Simulation summary

## alpha-quartz germanium oxide [#152], (101̄1) surface, thickness t = 6.9 Å
HSE06 results
mean distance to the nearest neighbour: 1.702 Å
distance between the film's outermost nuclei: 5.518 Å
shortest distance between two atoms: 1.625 Å

## trigonal Ga₃As₂Sb [#157], (101̄0) surface, thickness t = 12.3 Å
r2SCAN results
mean distance to the nearest neighbour: 2.470 Å
distance between the film's outermost nuclei: 11.05 Å
shortest distance between two atoms: 2.405 Å

## tetragonal NaMg₂AlSe₄ [#121], (100) surface, thickness t = 6.3 Å
HSE06 results
mean distance to the nearest neighbour: 2.481 Å
distance between the film's outermost nuclei: 5.865 Å
shortest distance between two atoms: 2.327 Å

## monoclinic In₂Se (indium(I) selenide) [#12], (110) surface, thickness t = 7.8 Å
PBEsol results
mean distance to the nearest neighbour: 2.701 Å
distance between the film's outermost nuclei: 7.396 Å
shortest distance between two atoms: 2.655 Å

## hexagonal MgPbSSe [#187], (112̄0) surface, thickness t = 7.9 Å
r2SCAN results
mean distance to the nearest neighbour: 2.642 Å
distance between the film's outermost nuclei: 6.638 Å
shortest distance between two atoms: 2.506 Å

## tetragonal Ta₄AlSi [#97], (100) surface, thickness t = 9.3 Å
r2SCAN results
mean distance to the nearest neighbour: 2.588 Å
distance between the film's outermost nuclei: 7.413 Å
shortest distance between two atoms: 2.534 Å

## HoTl3 [Pm-3m], (111) surface, 5.4 Å film
PBEsol results
mean distance to the nearest neighbour: 3.149 Å
distance between the film's outermost nuclei: 2.910 Å
shortest distance between two atoms: 3.137 Å

## monoclinic Cu₂Sb₂Se₅ [#12], ultrathin sheet, 2L
r²SCAN+D3(BJ) results
mean distance to the nearest neighbour: 2.416 Å
height between the outermost atoms: 14.61 Å
mean spacing of the layers: 8.633 Å

## Ni2CuAl2 [P3m1], (11-20) surface, 7.9 Å film
r2SCAN results
mean distance to the nearest neighbour: 2.376 Å
distance between the film's outermost nuclei: 6.111 Å
shortest distance between two atoms: 2.317 Å

## monoclinic ordered InAs₀.₆Sb₀.₄ [#12], (100) surface, thickness t = 9.3 Å
PBEsol results
mean distance to the nearest neighbour: 2.771 Å
distance between the film's outermost nuclei: 9.889 Å
shortest distance between two atoms: 2.672 Å

## Ba4AsP [P4/mmm], (101) surface, 17.6 Å film
r2SCAN results
mean distance to the nearest neighbour: 3.308 Å
distance between the film's outermost nuclei: 15.78 Å
shortest distance between two atoms: 3.270 Å

## BaPt2As [I-42d], (110) surface, 5.5 Å film
r2SCAN results
mean distance to the nearest neighbour: 2.599 Å
distance between the film's outermost nuclei: 5.059 Å
shortest distance between two atoms: 2.369 Å

## orthorhombic AgCu₃ [#74], (001) surface, thickness t = 14.7 Å
r2SCAN results
mean distance to the nearest neighbour: 2.541 Å
distance between the film's outermost nuclei: 13.06 Å
shortest distance between two atoms: 2.470 Å

## orthorhombic NaCuZrTe₃ [#62], (100) surface, thickness t = 7.4 Å
r2SCAN results
mean distance to the nearest neighbour: 2.789 Å
distance between the film's outermost nuclei: 5.256 Å
shortest distance between two atoms: 2.628 Å

## orthorhombic FeB (iron monoboride) [#63], (100) surface, thickness t = 5.7 Å
PBEsol results
mean distance to the nearest neighbour: 1.919 Å
distance between the film's outermost nuclei: 4.129 Å
shortest distance between two atoms: 1.763 Å

## rhombohedral Co₄NiAl₃ [#160], (112̄0) surface, thickness t = 3.9 Å
PBEsol results
mean distance to the nearest neighbour: 2.350 Å
distance between the film's outermost nuclei: 3.031 Å
shortest distance between two atoms: 2.210 Å